Computed values

crystal; space group; case; theory; remark; result
clean copper (111) surface; -; "tetrakis(dimethylamido)hafnium adsorbed on a full inhibitor layer of hexafluoroacetylacetone (enol) (bound by Hhfac → C5HO2F6* + ½ H2; 2.7 per nm²), less one molecule per cell,, 1.48 nm² supercell"; transition-state theory on r2SCAN+rVV10; "not checked against measurements; the inhibitors move aside, over an unknown barrier; with estimated vibrations"; "Arrhenius activation energy of molecular desorption at 250 °C 1.06 eV; log10 A (s⁻¹), molecular desorption, 250 °C 19.1; decadic logarithm of the molecular desorption rate constant in s⁻¹ at 150 °C 6.5; decadic logarithm of the molecular desorption rate constant in s⁻¹ at 250 °C 8.9; decadic logarithm of the molecular desorption rate constant in s⁻¹ at 350 °C 10.5"
gas-phase reaction Ru(acac)2(cod) + H2 → RuH(acac)(cod) + Hacac; -; acac: acetylacetonato, cod: 1,5-cyclooctadiene; transition-state theory on ωB97M(2)//ωB97M-V; "not checked against measurements; oxidative addition wasn't searched"; "common logarithm of the pseudo-unimolecular rate constant in s⁻¹ at 200 °C with the co-reactant at 100 Pa -6.7; common logarithm of the pseudo-unimolecular rate constant in s⁻¹ at 300 °C with the co-reactant at 100 Pa -4.8; common logarithm of the pseudo-unimolecular rate constant in s⁻¹ at 400 °C with the co-reactant at 100 Pa -3.5"
InP(100)-(2×2), ending in P dimers with one H each; -; etch step *In + *PH + HF(g) + NH3(g) → *In-F + *PH-H + NH3(g) (HF splitting its H-F bond over In and PH, with NH3 as the proton's relay), 1.39 nm² surface cell; rev-vdW-DF2//r2SCAN+rVV10; not checked against measurements; "activation barrier relative to the adsorbed state 0.75 eV; ETS − E_separated reactants -0.39 eV; energy barrier of the back reaction from the adsorbed products 0.38 eV"
bare (110) face of RuAl; -; "surface Ru atom (bonded to 6 Al and 4 Ru, and to O of the adsorbate; 0.1 Å above the adsorbate-free surface's top heavy atom) beside intact adsorbed MoOCl4, adsorbed at a surface density of 1.00 × 10¹⁴ per cm²"; RPBE ΔSCF on r2SCAN+rVV10 geometries; "its lab check passed, but had no case like this; its calibration, in a metal, may not carry over; at best metastable, as a reacted form is lower"; ruthenium 3d5/2 electron binding energy below the Fermi level after calibration against a single experimental peak 279.01 eV
α-cristobalite SiO2(101) with 4.9 single silanols per nm²; -; "C atom (in C6H15O3Si; bonded to 2 H, O and C; one of 3 alike) of the adsorbed product of the step O-H* + Si(OEt)4 → O-Si(OEt)3* + EtOH, coverage 0.61 per nm²"; PBEsol ΔSCF on r2SCAN+rVV10 geometries; "its lab check passed, but had no case like this; the product may have lower forms"; C 1s XPS binding energy referred to the vacuum level of the surface before adsorption and calibrated to a single measured peak 292.14 eV
substitutional C at a top-layer Si site of the Si-terminated NbSi₂(101̄2) surface; -; optimized geometry has C off its nominal site; BEEF-vdW on rescaled rev-vdW-DF2 geometries; the same calculation in rev-vdW-DF2 missed its lab check on pure metals; "E_sub (C from CH₄(g) − 2 H₂(g), Si to Si(s)) 3.03 eV; E_seg (vs. equivalent site 4.1 Å deep, negative when this site is preferred) -1.34 eV"
W vacancy in a stack of monoclinic HfO2(010) between W(110) electrodes; -; electrode termination layer at interface 1, bonded to 2 O and 8 W atoms, sheet density 9.4×10¹³/cm²; LAK; "one site in one model; only its sign was checked against measurements"; change in the barrier to electrons at the gate electrode (positive when the effective work function goes up) -0.10 eV
reaction MoCp(CO)2(NO)(g) + 4 HCOOH(g) → Mo(s) + 11 CO(g) + 13/2 H2(g) + 1/2 N2(g); -; -; optB88-vdW//rev-vdW-DF2; this method missed its lab check, putting depositions too far uphill; "ΔE_rxn (electronic) 10.68 eV; Gibbs free energy of reaction at 200 °C and 1 bar partial pressure of each gas 0.09 eV; Gibbs free energy of reaction at 300 °C and 1 bar partial pressure of each gas -1.73 eV; Gibbs free energy of reaction at 400 °C and 1 bar partial pressure of each gas -3.55 eV"
Mo substituting for Ni at the Σ5 (310)[001] symmetric tilt grain boundary in CsCl-type NiAl; -; substituting on the most open Ni site, one solute atom per 0.78 nm²; r²SCAN; not checked against measurements; bulk-to-segregation-site energy difference for the solute, substitutional in bulk NiAl as reference (negative = exothermic segregation) -1.26 eV
Ge–Si hydrolysis (cluster: GeF₃-SiH₃, model for: SiGe, reagent and solvent: water); -; in neat water with 3 additional explicit waters, associative route; ωB97M-V/C-PCM//B3LYP-D4; "this method missed its lab check; no saddle was found, so a constrained structure stands in for it"; free energy of the Ge–O bond-forming transition state TS1 relative to the isolated reactants at 25 °C 15.9 kJ mol⁻¹
gaseous cymene; -; 10 Pa in 100 Pa of N2, cymene: p-cymene; unimolecular rate theory on CCSD(T)//PBE0-D3(BJ); "the same calculation in ωB97M-V missed its lab check on main-group rates; faster routes may be missing"; "log10 of an upper bound on the total one-step unimolecular decomposition rate in s⁻¹ at 100 °C -25.7; log10 of an upper bound on the total one-step unimolecular decomposition rate in s⁻¹ at 200 °C -16.2; log10 of an upper bound on the total one-step unimolecular decomposition rate in s⁻¹ at 300 °C -10.0; log10 of an upper bound on the total one-step unimolecular decomposition rate in s⁻¹ at 400 °C -5.7; temperature giving an upper bound of 0.01 s⁻¹ on the total first-order rate constant for one-step unimolecular decomposition 515 °C"
the gas-phase dissociation Ru(CO)2(PF3)⁺ → Ru(CO)2 + PF3⁺; -; -; ωB97M-V//ωB97X-D3(BJ); not checked against measurements; dissociation energy D_0 5.82 eV
the reaction (CH3)3CNH2* → CH3C(CH2)(CH3)NH2* + H* on Ir(111); -; -; RPBE//rev-vdW-DF2; not checked against measurements; ΔE of reaction with adsorbates at infinite separation 0.06 eV
Ge-doped monoclinic (P21/c) ZrO₂ with 6.25% of the cation sites substituted, the dopants filling adjacent cation planes in turn, normal to the polar phase's c axis; -; no external stress, supercell composition Zr₃₀Ge₂O₆₄; HSE06 on r2SCAN+rVV10 geometries; not checked against measurements; computed energy gap (counting any defect levels) 5.13 eV
the aqueous cleavage of the Si-O bond of SiH3-OSiH3 (a cluster model of hydrogen silsesquioxane) by H3PO4; -; 3 further explicit waters, etchant at 1 mol/L, direct path with no adduct; LC-ωPBE-D3(BJ)/SMD//B3LYP-D4; "this method missed its lab check; the change with temperature is unreliable; a lower path may exist"; "log10 of the pseudo-first-order Eyring rate constant per bond in s⁻¹ at 80 °C and 1 mol/L etchant 2.6; log10 of the pseudo-first-order Eyring rate constant per bond in s⁻¹ at 160 °C and 1 mol/L etchant 2.8"
the gas-phase ion-pair formation e⁻ + Hf(OMe)4(OH2) → Hf(OMe)4⁻ + H2O⁺ + e⁻; -; -; ωB97M-V//ωB97X-D3(BJ); not checked against measurements; Eth (thermochemical, 0 K) 13.69 eV
SO₃²⁻(aq); -; "singlet; ligand, in any protonation state: sulfite"; B3LYP-D4/C-PCM with 12 explicit outer waters; -; "mean number of H-bonds donated by the solute to the outer waters 0.0; average number of HBs accepted from the outer solvating waters 8.7"
amorphous InGaZnO4; -; Ga atom (bonded to 4 O at 1.81 to 1.92 Å), defect-free, quenched sample 6; r2SCAN with semicore states; "such values missed their lab check; a learned potential made the glass"; C_Q(⁷¹Ga) 20.3 MHz
polar orthorhombic (Pca21) ZrO2 with Sr on 3.12% of the cation sites and compensating vacancies on 1.56% of the O sites; -; clamped to the polar phase's (111) plane at -2% biaxial strain, in its own lowest orientation, one quasi-random Zr31SrO63 cell; r²SCAN; not checked against measurements; "shortest pseudocubic lattice parameter 5.042 Å; intermediate edge length of the pseudocubic cell 5.089 Å; longest pseudocubic lattice parameter 5.251 Å"
the reaction CCN* → CN* + C* on Si-terminated Mo3Si(110); -; -; optB88-vdW//rev-vdW-DF2; the same calculation in rev-vdW-DF2 missed its lab check; activation barrier relative to the adsorbed reactant 1.63 eV
hydrogen interstitial defect in amorphous In-Ga-Zn oxide of metal composition In:Ga:Zn = 1:3:6; -; 0 charge state, H–Zn bond lengths 1.71 Å and 1.72 Å, shortest H···O distance 2.43 Å; r²SCAN; a learned potential made the glass; net Bader charge of H -0.20 e
single Mo adatom on one-layer MoSe₂; -; -; transition-state theory on PBEsol with r2SCAN+rVV10's prefactor; "the same calculation in r2SCAN+rVV10 missed its lab check on barriers; assumes that the spin changes freely along the path; functionals disagree on its spin"; "hop frequency per pathway in the easiest direction at 25 °C 13000 s⁻¹; hop frequency per pathway in the easiest direction at 100 °C 580000 s⁻¹; hop frequency per pathway in the easiest direction at 250 °C 4.6e+07 s⁻¹; hop frequency per pathway in the easiest direction at 400 °C 5.1e+08 s⁻¹"
β-Si₃N₄; -; As-on-N substitution (AsN), charge +1, spin 1/2, on the N site with 3 Si at a mean 1.73 Å, about C3h symmetry, nucleus: Si with 4 N at 1.73 to 1.77 Å, 3.38 Å from the atom with the most spin, mean of 6 alike; PBEsol on HSE06 geometries; this charge is never the stable one; spin density integrated over the atom's Voronoi cell 0.002 electrons
hydrogen interstitial defect in amorphous In-Ga-Zn oxide of metal composition In:Ga:Zn = 2:1:2; -; charge +1, H bonded to an O whose neighbours are Ga at 2.00 Å, In at 2.13 Å, In at 2.47 Å, next O at 1.67 Å from the H; r²SCAN; "a learned potential made the glass; this method's wavenumbers just missed their lab check"; "ω(O-H), harmonic stretch 3015 cm-1; O–H distance 1.000 Å; net Bader charge of H 0.63 e"
the aqueous cleavage of the Si-N bond of Si(OH)3-NHSiH3 (a cluster model of silicon nitride) by HF with HCl; -; 3 further explicit waters, etchant at 1 mol/L, its parts already together, associative path; B3LYP-D4/C-PCM; "this method missed its lab check; ωB97M-V's Si-N barriers are far below those from measured etch rates"; free energy rise between the two structures that determine the ωB97M-V barrier (25 °C) 27.1 kJ mol⁻¹
clean ruthenium (0001) surface; -; "reaction RuO4 → RuO3* + O* at a full inhibitor layer of hexafluoroacetylacetone (enol) (bound by Hhfac → C5HO2F6* + ½ H2; 2.5 per nm²), less one molecule per cell,, surface cell area 1.57 nm², p = 10 Pa"; transition-state theory on rev-vdW-DF2//r2SCAN+rVV10; "not checked against measurements; from a constrained structure, not a true saddle; the inhibitors move aside, over an unknown barrier; with estimated vibrations"; "activation energy for reaction out of the adsorbed state from the Arrhenius equation at 250 °C 0.47 eV; lg(k/s⁻¹) for the reaction starting from the adsorbed state, 250 °C 8.7; log10 of the rate constant of the reverse reaction in s⁻¹ at 250 °C 4.6; log10 of the probability of reaction per gas-surface collision at 250 °C 0.0"
reaction TiCpNCl* → TiCpCl* + N* on N/Ti-terminated TiN(100); -; -; rev-vdW-DF2; this method missed its lab check; activation barrier relative to the adsorbed reactant 2.51 eV
polar orthorhombic Hf₀.₅Zr₀.₅O₂ (space group 29) with cation-site Cr at 18.8% and compensating O vacancies on 4.69% of the O sublattice; -; zero stress, one Hf₁₃Zr₁₃Cr₆O₆₁ special quasirandom structure (SQS); r2SCAN+rVV10; the cell is held, and may deform if free; "mean static relative permittivity at constant strain 23.2; long-axis (a) static dielectric constant, strain-clamped 20.9; static dielectric constant along b at fixed strain 23.2; κ along the polar axis c (static, fixed strain) 25.4"
TaN; P6̄m2; unsupported (101̄0) film with a thickness of 1.78 nm, made, 14 atomic planes, top and bottom surfaces differ, upper one terminated by Ta; RPBE on rescaled r2SCAN geometries; -; density of states at the Fermi level 0.285 states/(eV atom)
HfSiO₄; I4₁/amd; P-on-Si substitution (PSi), charge 0, spin 1/2, about C2 symmetry, nucleus: P with 4 O at 1.60 to 1.68 Å, part of the defect and with the most spin; DD-PBE0 on HSE06 geometries; "this charge is never the stable one; the isotropic part lacks core polarization"; "isotropic component of the phosphorus-31 hyperfine tensor 2970 MHz; ³¹P anisotropic hyperfine coupling constant b (A∥ = a + 2b) 131 MHz"
BaMg₄Ge₃; P4/mmm; after r2SCAN structural relaxation; r2SCAN + spin-orbit coupling + Boltzmann transport with a constant relaxation time; "the same calculation in r2SCAN missed its lab check on Hall coefficients for a constant mean free path; its Fermi surface is small, so slight doping could change this greatly; the mean Hall coefficient's sign depends on the scattering that is assumed"; "ordinary RH (B ∥ a, B → 0, 295 K) -59.5 ×10⁻¹⁰ m³/C; ordinary Hall resistivity per unit field ρH/B at 295 K for weak B along c (negative for electron-like conduction) -118 ×10⁻¹⁰ m³/C; direction-averaged ordinary low-field Hall coefficient RH at 295 K (negative for electrons) -78.9 ×10⁻¹⁰ m³/C"
homonuclear pair of neutral barium atoms in isolation; -; lowest-lying electronic state obtained; scalar-relativistic r2SCAN; -; "HOMO eigenvalue at an interatomic distance of 0.35 Å -2.81 eV; HOMO eigenvalue at an interatomic distance of 0.4 Å -2.50 eV; HOMO eigenvalue at an interatomic distance of 0.45 Å -2.43 eV; HOMO eigenvalue at an interatomic distance of 0.5 Å -8.99 eV; HOMO eigenvalue at an interatomic distance of 0.6 Å -6.62 eV; HOMO eigenvalue at an interatomic distance of 0.7 Å -4.50 eV"